First-principles data

indium aluminum carbide (InAl₃C₃) [P-6m2, No. 187], Sn_Al defect (4-fold site), Sn doping level: 16.7% | LDA | average DOS within approximately ±0.4 eV of the Fermi level: 0.206 states/eV per atom
Al3PAs2 [P3m1], neutral As vacancy (site 1 of 2), 54-atom cell | r²SCAN+D4 | largest local spin magnetic moment μ_spin: 0.067 μ_B
rhombohedral V₂O₃, (0001) slab, thickness t = 7.1 Å | GGA-PBEsol | largest local spin magnetic moment μ_spin: 1.275 μ_B
nickel germanide (NiGe) [Pmmn, No. 59], (010) slab, thickness t = 5.0 Å | r²SCAN (remark: doubtful: it includes the strain energy of another functional's geometry) | E_surf: 1.19 J/m²
LaYAl2O6 [P4/mmm] | MACE-MPA-0 (machine-learned potential) | energy relative to the composition-weighted average of LaAlO₃ and YAlO₃ in their Pm-3m forms: 2.918 meV/atom
indium gallium arsenide (In₂Ga₃As₅) [R3m, No. 160] | PET-MAD-S 1.6 (machine-learned potential) | V/N: 25.1 Å³ per atom
Li₄SSe [R-3m, No. 166] | GGA-PBE | a-axis length: 4.156 angstrom | unit-cell parameter c: 20.34 angstrom
silver zinc tin sulfide (Ag₂ZnSnS₄) [Pmn2₁, No. 31] | LDA | calculated HOMO-LUMO energy gap ΔEHL: 0.190 eV
Pd-Au compound PdAu₂ [Cmcm, No. 63], (001) slab, thickness t = 10.3 Å | EAM (force field) | E_surf: 1.21 J/m²
ZrTiSiGe [P2₁/m, No. 11] | PET-MAD-S 1.6 (machine-learned potential) | lowest zone-center optical phonon frequency (negative if imaginary): 119.2 cm-1
In₃PAsSb [Imm2, No. 44], (010) slab, thickness t = 10.9 Å | r²SCAN | ionisation energy: 4.86 eV
PtAu [R-3m], neutral Au-on-Pt antisite, 32-atom cell | r²SCAN | mean outward displacement of first-shell atoms from the defect site: 0.019 angstrom | max. displacement of host atoms: 0.030 angstrom